1. Sr4RhNbO8 [Cmmm]: r2SCAN mean Bader basin volume (Sr) 16.6 Å³, mean Bader basin volume (Rh) 11.1 Å³, mean Bader basin volume (Nb) 8.6 Å³, mean Bader basin volume (O) 13.8 Å³
2. Sc<sub>3</sub>NiAu<sub>2</sub>Zn<sub>3</sub> [P-62m]: r2SCAN mean Bader basin volume (Sc) 11.2 Å³, mean Bader basin volume (Ni) 17.0 Å³, mean Bader basin volume (Au) 27.6 Å³, mean Bader basin volume (Zn) 16.4 Å³
3. La<sub>3</sub>NiCu<sub>2</sub> [Pnma]: r2SCAN mean Bader basin volume (La) 26.1 Å³, mean Bader basin volume (Ni) 19.0 Å³, mean Bader basin volume (Cu) 24.9 Å³
4. C12H16B2CaO6 [P-1]: r2SCAN+rVV10 mean Bader basin volume (Ca) 11.7 Å³, mean Bader basin volume (H) 5.1 Å³, mean Bader basin volume (B) 1.5 Å³, mean Bader basin volume (C) 11.9 Å³, mean Bader basin volume (O) 15.4 Å³
5. Bi3NiMn2O9 [C2/c]: r2SCAN+U mean Bader basin volume (Bi) 16.8 Å³, mean Bader basin volume (Ni) 8.2 Å³, mean Bader basin volume (Mn) 7.1 Å³, mean Bader basin volume (O) 11.5 Å³
6. SrLa<sub>4</sub>ON<sub>4</sub> [I4/m]: r2SCAN mean Bader basin volume (Sr) 17.7 Å³, mean Bader basin volume (La) 20.0 Å³, mean Bader basin volume (O) 16.2 Å³, mean Bader basin volume (N) 17.6 Å³
7. Pd<sub>2</sub>Ag<sub>3</sub> [P4/mmm]: r2SCAN mean Bader basin volume (Pd) 16.7 Å³, mean Bader basin volume (Ag) 16.2 Å³
8. ZnNiAs2O7 [P21/c]: r2SCAN+U mean Bader basin volume (Zn) 9.3 Å³, mean Bader basin volume (Ni) 10.2 Å³, mean Bader basin volume (As) 7.5 Å³, mean Bader basin volume (O) 14.1 Å³
9. KLiWF6 [C2/c]: r2SCAN+U mean Bader basin volume (K) 20.4 Å³, mean Bader basin volume (Li) 3.0 Å³, mean Bader basin volume (W) 11.6 Å³, mean Bader basin volume (F) 16.3 Å³
10. MnPuF<sub>6</sub> [Fm-3m]: r2SCAN+U mean Bader basin volume (Mn) 9.6 Å³, mean Bader basin volume (Pu) 16.9 Å³, mean Bader basin volume (F) 17.3 Å³
11. Sr<sub>3</sub>IrAu [C2/m]: r2SCAN mean Bader basin volume (Sr) 26.8 Å³, mean Bader basin volume (Ir) 37.2 Å³, mean Bader basin volume (Au) 49.2 Å³
12. HfIrAl [P-62m]: r2SCAN mean Bader basin volume (Hf) 13.3 Å³, mean Bader basin volume (Ir) 30.3 Å³, mean Bader basin volume (Al) 7.4 Å³
13. CaHgGe [P6<sub>3</sub>mc]: r2SCAN mean Bader basin volume (Ca) 14.2 Å³, mean Bader basin volume (Hg) 29.0 Å³, mean Bader basin volume (Ge) 26.6 Å³
14. TeSe<sub>5</sub> [C2]: r2SCAN+rVV10 mean Bader basin volume (Te) 31.5 Å³, mean Bader basin volume (Se) 27.2 Å³
15. CaCuAu<sub>4</sub>Zn<sub>2</sub> [R-3m]: r2SCAN mean Bader basin volume (Ca) 13.8 Å³, mean Bader basin volume (Cu) 11.0 Å³, mean Bader basin volume (Au) 23.5 Å³, mean Bader basin volume (Zn) 13.0 Å³
16. K2Sc2PaS6 [C2/m]: r2SCAN+rVV10 mean Bader basin volume (K) 21.6 Å³, mean Bader basin volume (Sc) 10.3 Å³, mean Bader basin volume (Pa) 19.8 Å³, mean Bader basin volume (S) 32.5 Å³
17. TiCo<sub>2</sub>Pd [P4/mmm]: r2SCAN mean Bader basin volume (Ti) 9.2 Å³, mean Bader basin volume (Co) 12.7 Å³, mean Bader basin volume (Pd) 16.9 Å³
18. tetragonal Ta2Ru5CuB2 [P4/mbm]: r2SCAN mean Bader basin volume (Ta) 12.7 Å³, mean Bader basin volume (Ru) 15.1 Å³, mean Bader basin volume (Cu) 10.9 Å³, mean Bader basin volume (B) 7.1 Å³
19. orthorhombic NdFeO<sub>3</sub>: r2SCAN+U mean Bader basin volume (Nd) 15.8 Å³, mean Bader basin volume (Fe) 7.3 Å³, mean Bader basin volume (O) 12.2 Å³
20. Pd6CuSn [P4/mmm]: r2SCAN mean Bader basin volume (Pd) 15.7 Å³, mean Bader basin volume (Cu) 11.6 Å³, mean Bader basin volume (Sn) 15.1 Å³
21. Ba2FeWO6 [R-3m]: r2SCAN+U mean Bader basin volume (Ba) 22.3 Å³, mean Bader basin volume (Fe) 8.9 Å³, mean Bader basin volume (W) 8.4 Å³, mean Bader basin volume (O) 13.0 Å³
22. C<sub>7</sub>H<sub>13</sub>ClN<sub>2</sub>O [P-1]: r2SCAN+rVV10 mean Bader basin volume (C) 9.1 Å³, mean Bader basin volume (H) 5.5 Å³, mean Bader basin volume (O) 15.1 Å³, mean Bader basin volume (N) 12.5 Å³, mean Bader basin volume (Cl) 35.2 Å³
23. Y(HSeO3)(SeO3)·2H2O [P212121]: r2SCAN+rVV10 mean Bader basin volume (Y) 11.9 Å³, mean Bader basin volume (H) 1.7 Å³, mean Bader basin volume (Se) 16.2 Å³, mean Bader basin volume (O) 15.7 Å³
24. Rh<sub>5</sub>AuGa<sub>4</sub> [P4/mmm]: r2SCAN mean Bader basin volume (Rh) 15.9 Å³, mean Bader basin volume (Au) 17.8 Å³, mean Bader basin volume (Ga) 10.6 Å³